At the LAK on r2SCAN geometries level, an In atom (neighbours O at 2.15, 2.17, 2.20, 2.21, 2.35 and 2.55 Å; H at 2.33 Å; nearest metal Ga at 3.07 Å; 2.15 Å from the defect) at an O vacancy holding one H (charge 0; as H on metal; the missing O was bonded to 1 In and 3 Zn; nearest metals Zn at 1.8 Å, Zn at 1.9 Å, In at 2.1 Å, Zn at 2.3 Å and Zn at 3.4 Å) in amorphous InGaZnO4 of low density (4.75 g/cm³) (remark: not checked against measurements; a learned potential made the glass; the isotropic part lacks core polarization; this form is never the stable one in HSE06) shows an isotropic hyperfine constant A_iso of ¹¹⁵In of 74.4 MHz, a ¹¹⁵In A-tensor principal value (smallest by absolute value) of 72.5 MHz, a second-strongest principal hyperfine coupling to the indium-115 nucleus of 73.2 MHz and a largest-magnitude principal value of the ¹¹⁵In hyperfine tensor of 77.4 MHz.

According to r2SCAN ΔSCF, an added O atom (bonded to 2 Al at 1.86 to 1.91 Å and 1 Ti at 1.97 Å; 1.9 Å into the amorphous Al2O3 from the electrode's outer plane) at interstitial O (1.9 Å into the amorphous Al2O3 from the electrode's outer plane) in a stack of a-Al2O3 between two TiN(001) contacts (remark: atoms' shifts narrowly missed their lab check; one small model of the interface; the stack has a lower, rebuilt form; includes a wider rearrangement of the stack; the oxide's binding energies are probably too high) has an O 1s BE (vs. EF, calibrated to one measured line) of 530.58 eV.

At the B2GP-PLYP-D3(BJ)//ωB97X-D3(BJ) level, the gas-phase ion-pair formation e⁻ + V(NtBu)I3 → VI3⁻ + NtBu⁺ (rearranged) + e⁻ (remark: not checked against measurements; the double hybrid and the other functionals disagree) shows a thermochemical onset at 0 K of 8.47 eV.

At the optB88-vdW//rev-vdW-DF2 level, the elementary step HfF2* + H* → HfF* + HF* on Hf/N-terminated HfN(100) (remark: the same calculation in rev-vdW-DF2 missed its lab check; freeing the products takes more than this barrier; the path's real top is probably higher; only an estimate, as no saddle converged; a reactant or product has no intact minimum) shows a reaction barrier referenced to the separately adsorbed reactants of 3.22 eV.

According to r2SCAN+rVV10, the reaction Si-O + H2 → Si-H + H-O of one molecule with one Si-O bond in glassy Al2SiO5 (at one 1.61 Å bond picked for a low product, with the attacked Si bonded to 4 O, and the leaving O to 1 Si and 1 Al at an angle of 113° to the bond, at the transition state) (remark: a learned potential made the glass; other bonds change too; the highest of 2 saddles) has an imaginary normal-mode frequency with the remainder of the glass matrix immobilized of 1250 cm⁻¹, a Si–O distance (attacked atom to leaving atom) of 1.73 Å, a distance from the molecule-derived attacking H to the attacked Si site of 1.79 Å, an internuclear distance r between the attacking and transferred H atoms of the molecule of 1.08 Å and an internuclear distance r from the migrating H to the leaving-group O of 1.18 Å.

According to DFT-r2SCAN, diffusion of the pair of substitutional W and a vacancy on Al sites along the Σ5 (310)[001] symmetric tilt grain boundary in CsCl-type IrAl (remark: not checked against measurements; not relaxed in its magnetic state) has an activation energy for migration along [001] of 2.45 eV, a lowest-direction migration energy relative to bulk of -1.60 eV and a migration barrier in the easiest direction minus the bulk's, plus the segregation energy of -3.10 eV.

At the r2SCAN+rVV10 level, the reaction Ge-Ge + H2S → Ge-SH + H-Ge of one molecule with one Ge-Ge bond in glassy GeSe (product, at a typical 2.72 Å Ge–Ge bond, attacked Ge bonded to 2 Se and 1 Ge, leaving Ge to 2 Se and 2 Ge at 114°, 115° and 127° to the bond) (remark: a learned potential made the glass; other bonds change too) shows a QTAIM charge of the attacked Ge center of 0.77 e, an AIM charge on the departing germanium atom of 0.78 e, a QTAIM charge of the molecule's S atom of -0.54 e and a net atomic charge of the transferred H from Bader analysis of -0.33 e.

According to DFT-r2SCAN, O vacancy with added F near the amorphous HfO2/amorphous SiO2 interface (model 2) (at a depth of 0.3 Å in amorphous HfO2 from interface 1) (remark: one site in one model; not checked against measurements) has a binding energy of F relative to a free F atom (positive if bound), charge state +1 before and after binding of 6.97 eV and a binding energy of F relative to a free F atom (positive if bound), Fermi level at the CBM of amorphous HfO2 of 4.44 eV.

According to DFT-PBEsol, anatase TiO2 with 1 In for Ti and 1 P for Ti in 16 formula units (lowest arrangement found, stress-free, space group Pm) (remark: not checked against measurements) has a calculated VBM–CBM gap of 2.13 eV.

At the DD-r2SCAN level, an oxygen-on-nitrogen substitution complexed with a nitrogen vacancy in β-silicon nitride (space group No. 176) (3-fold Si-coordinated N site (mean distance 1.73 Å) and 3-fold Si-coordinated N site (mean distance 1.74 Å), total magnetic moment 0 μB for q = 0 and 1 μB for q = -1, metastable configuration for q = -1) (remark: such values missed their lab check) shows a Franck–Condon relaxation energy in charge state 0 after a vertical transition from charge state -1 of 1.07 eV, a Huang–Rhys factor in charge state 0, starting from the geometry of charge state -1 of 21, an effective phonon energy ħΩ in charge state 0, along the 0/-1 configuration coordinate of 44 meV, a Franck–Condon relaxation energy in charge state -1 after a vertical transition from charge state 0 of 0.97 eV, a Huang–Rhys factor in charge state -1, starting from the geometry of charge state 0 of 19 and an effective phonon energy ħΩ in charge state -1, along the 0/-1 configuration coordinate of 43 meV.

At the ωB97M-V//ωB97X-D3(BJ) level, gaseous TeH(hmds) (name: (bis(trimethylsilyl)amido)hydridotellurium) shows an energy of the relaxed cation relative to the cation at the neutral geometry of -0.77 eV.

According to DFT-HSE06, a chlorine-on-carbon substitution complexed with a phosphorus-on-silicon substitution in 4H-silicon carbide (4H polytype, charge -1, spin 1/2, on the hexagonal site of C and the quasi-cubic site of Si, about C1 symmetry, nucleus: P with 3 C at 1.80 to 1.81 Å and 3 Si at 2.47 to 2.48 Å, part of the defect, 4.19 Å from the atom with the most spin) has a spin density integrated over the atom's Voronoi cell of 0.004 electrons, a PAW-sphere p spin population of the atom of 0.002 electrons and a d-orbital spin population in the atom's PAW sphere of 0.001 electrons.

At the DFT-r2SCAN level, a magnesium-on-boron substitution complexed with a nitrogen vacancy in zincblende boron nitride (lowest-energy configuration for each charge state) (remark: not checked against measurements) shows a minimum eigenvalue of the elastic dipole tensor P(q = +1), electron chemical potential at the VBM (positive for a defect that expands the host) of 11.2 eV, an intermediate principal value of the force dipole tensor (elastic dipole, positive for dilation of the crystal) in the +1 charge state, EF at the valence band top of 22.6 eV and a largest eigenvalue of the defect force-dipole tensor at charge +1, with the Fermi level at the valence band edge (positive when the defect expands the lattice) of 22.6 eV.

According to rev-vdW-DF2, SiH2CH3 adsorbed on Ni-terminated δ-Ni2Si(100) (axes b < a < c) precovered with 22.9 Ni per nm² (surface cell area 1.05 nm²) (remark: this method missed its lab check on clean surfaces) has a reaction energy to form it from the gases CH4, SiH4 and H2 of -2.16 eV and a change in adsorption energy relative to the clean surface (positive = weaker binding) of -0.42 eV.

At the harmonic transition-state theory on optB88-vdW//rev-vdW-DF2 level, the reaction CuCl* → Cu* + Cl* on Al-terminated θ-CuAl2(001) precovered with 5.5 Cu per nm² (1.46 nm² cell) (remark: the same calculation in rev-vdW-DF2 missed its lab check on clean surfaces' barriers; the layer has a lower arrangement that the search missed; the surface itself rearranges; the layer rearranges into a lower form than its reference; a lower path, on which other bonds change too, may exist) shows a log10 of the reactive uptake coefficient per gas-surface collision at T = 300 °C of 0.0.

According to harmonic transition-state theory on RPBE//rev-vdW-DF2, the reaction O2* → 2 O* on Si-terminated Mo3Si(110) precovered with 17.0 O per nm² (surface cell area 1.35 nm²) (remark: the surface itself rearranges; the layer rearranges into a lower form than its reference; an adsorbed state may be short-lived; it may split as it lands; the layer has a lower arrangement that the search missed; counts from the reactant's rearranged layer; the search may have missed a lower arrangement of the layer; may include a further rebuilding of the surface) has a decadic logarithm of the forward rate coefficient in s⁻¹ at 200 °C of 6.5, a decadic logarithm of the forward rate coefficient in s⁻¹ at 300 °C of 7.6 and a decadic logarithm of the forward rate coefficient in s⁻¹ at 400 °C of 8.4.

At the TASK level, an O vacancy near the interface of HfO2/SiO2 on Si0.75Ge0.25(001) strained to Si (1.3 Å into the amorphous SiO2 from interface 1, the upper (001) face of Si0.75Ge0.25 against SiO2, at a site bonded to 2 Si) (remark: one site in one model; not converged with the cell's size; the same calculation in HSE06 missed its lab check) shows an effective correlation energy U (negative for negative-U behavior), charge state +1 of -1.31 eV.

At the RPBE level, diffusion of the pair of substitutional Si and a vacancy on Ta sites along the (11-22) twin boundary in WC-type TaN (remark: not checked against measurements; not relaxed in its magnetic state) shows an energy of the defect at the boundary minus that of the same defect in bulk TaN of -3.31 eV.

At the r2SCAN+rVV10 level, isolated Pb atom on substrate-free 1T-TiS2 single layer with a cross-layer S vacancy pair on nearest-neighbour top and bottom sites (relaxed adsorption geometry) shows a QB(Pb) of 0.51 e, a Hirshfeld atomic spin moment, Pb of 0.03 μ_B, a total magnetization of 4 μ_B, a shortest Pb-S distance of 2.78 Å and a shortest Pb-Ti distance of 3.06 Å.

According to transition-state theory on HSE06-D3(BJ)//r2SCAN+rVV10, the etch step (*O)3Si(OH) + H2O(g) → (*O)2Si(OH)2 + *OH (H2O breaking the Si-O back bond) on α-cristobalite SiO2(101) with 4.9 NH2 per nm² (1.63 nm² cell) (remark: r2SCAN+rVV10 missed its lab check on barriers; a higher saddle may lie on the way; the surface is metastable, as it has a lower form) has a log₁₀ of the barrier-crossing rate (s⁻¹ per free site) from the gas phase at 25 °C and 1 Torr of -19.2, a log₁₀ of the barrier-crossing rate (s⁻¹ per free site) from the gas phase at 250 °C and 1 Torr of -10.2, a log₁₀ of the barrier-crossing rate (s⁻¹ per free site) from the gas phase at 600 °C and 1 Torr of -5.3, a log10 of the rate constant in s⁻¹ for reaction from the adsorbed state at 25 °C of -16.4, a log10 of the rate constant in s⁻¹ for reaction from the adsorbed state at 250 °C of -3.9 and a log10 of the rate constant in s⁻¹ for reaction from the adsorbed state at 600 °C of 2.8.

At the ωB97M-V//ωB97X-D3(BJ) level, the reactant complex of the gas-phase ligand exchange Ru(Me-amd)2(CO)2 + AlCl3 → Ru(Me-amd)Cl(CO)2 + Al(Me-amd)Cl2 (singlet; Me-amd: N,N'-dimethylacetamidinate) (remark: not checked against measurements) shows an enthalpy at 298 K with respect to the infinitely separated reactants of -181.3 kJ mol⁻¹.

According to RPBE, Al diffusion along the Σ3 (110) twist grain boundary in bcc Mo (remark: the same calculation in r2SCAN missed its lab check) has an energy of substitutional Al above the most favourable Al configuration there of 0.00 eV and an energy of the Al–vacancy pair on the Mo lattice sites above the Al ground-state configuration there of 2.19 eV.

At the r2SCAN on HSE06 geometries level, a tellurium-on-oxygen substitution in monoclinic zirconia (charge +1, spin 1/2, on the O site with 3 Zr at a mean 2.09 Å, about C1 symmetry, nucleus: Te with 2 O at 2.40 to 2.64 Å and 4 Zr at 2.60 to 2.96 Å, part of the defect and with the most spin) (remark: this charge is never the stable one) shows a spin density integrated over the atom's Voronoi cell of 0.434 electrons.

At the DFT-r2SCAN level, Fe substituting for Al at a mixed (a+c) threading dislocation in aluminum nitride (space group No. 186) (Burgers vector b = 1/3⟨11-23⟩, ξ ∥ [0001], glide plane (1-100), most stable core structure found, defect spacing of 10.0 Å along the dislocation line) shows a nearest-neighbor distance of Fe in bulk, q = 0 of 1.96 Å, a q_Löwdin(Fe), bulk, defect charge 0 of 1.58 e, a Hirshfeld-projected atomic moment of iron in the bulk for defect charge 0 of 3.89 μ_B and a relaxation volume in the bulk, charge state 0 of 2.6 Å3.

According to DFT-PBEsol, cobalt aluminide (space group No. 221) ((110)[001] shear superimposed on a constant hydrostatic tensile stress of 2 GPa, other stress components relaxed, stress and strain relative to the hydrostatic state) has a true shear stress at a shear strain of 21% of 21.1 GPa, a true shear stress at a shear strain of 24.5% of 21.9 GPa, a true shear stress at a shear strain of 28% of 22.0 GPa and a true shear stress at a shear strain of 31.5% of 21.5 GPa.

According to r2SCAN on HSE06 geometries, a titanium-on-hafnium substitution complexed with an yttrium-on-hafnium substitution in m-hafnium oxide (charge 0, spin 1/2, about C1 symmetry, nucleus: Hf with 7 O at 2.00 to 2.30 Å, 2.17 Å from the atom with the most spin) (remark: a lower, rearranged state exists; the isotropic part lacks core polarization) has an isotropic hyperfine coupling constant of ¹⁷⁷Hf of -17.5 MHz and a dipolar ¹⁷⁷Hf hyperfine coupling constant T (A∥ = a_iso + 2T) of 0.83 MHz.

At the rev-vdW-DF2 level, the band of the Ga-Cl stretch of Cl bonded to Ga (one mode per cell) at the reacting site after the step MoO2Cl2 → MoO2Cl* + Cl* on bare GaN(10-10) (cell area 1.0 nm²) (remark: not checked against measurements; the product may have lower forms) shows an out-of-plane IR intensity per cell of 8.6 km/mol.

According to PBEsol on HSE06 geometries, sulfur on a lattice site complexed with zinc on a lattice site in c-silicon (charge +1, spin 1/2, about Cs symmetry, nucleus: Si with 4 Si at 2.35 to 2.36 Å, 3.81 Å from the atom with the most spin, mean of 2 alike, the lower in isotropic coupling's size of 2 such) (remark: probably depends on the cell's size; the isotropic part lacks core polarization) has an isotropic HFCC of ²⁹Si of -3.19 MHz and an A_dip(²⁹Si) (A∥ = A_iso + 2A_dip) of -1.93 MHz.

At the rev-vdW-DF2 on r2SCAN+rVV10 geometries level, one Xe atom on free-standing monolayer 1H-MoS2 with a hole of one ring (three Mo and three S columns) (remark: r2SCAN+rVV10 missed its lab check on the few such cases measured; the empty sheet may be in a higher spin state) shows a ΔE_ads in the physisorption well (negative when bound) of -0.570 eV.

According to DFT-r2SCAN, O vacancy with added H near the amorphous Al2O3/amorphous InGaZnO4 interface (at a depth of 2.0 Å in amorphous Al2O3 from interface 1) (remark: one site in one model; the defect moves or rebonds away from this site; a lower structure may be missing; the passivant doesn't stay bonded at the defect; its depth differs with its charge; not checked against measurements) has a binding energy of H relative to a free H atom (positive if bound), charge state +2 before and after binding of 0.81 eV.

At the RPBE level, diffusion of the pair of substitutional Ta and a vacancy on Al sites in bulk L12 Al3Sc (remark: not checked against measurements) shows an energy barrier for migration of 1.52 eV.

According to PBE0-D3(BJ)/SMD//B3LYP-D4, the aqueous-phase oxidation of SiF2-Si at its Si-Si bond (edge site, H-passivated Si10 cluster, (100) model) by H2O2 with HF (microsolvated by 3 additional waters, 1 M etchant with its components preassociated, oxidation via a stepwise route) (remark: this method missed its lab check) has a ΔG‡ at 25 °C (maximum rise in G from the reactants or any prior minimum) of 48.2 kJ mol⁻¹ and a log10 of the per-bond transition state theory rate in s⁻¹ at 25 °C with 1 M preformed etchant complex of 4.3.